First-principles data

MgMnCu2N in P4/mmm by TPSS => net spin moment 0.00 μ_B/atom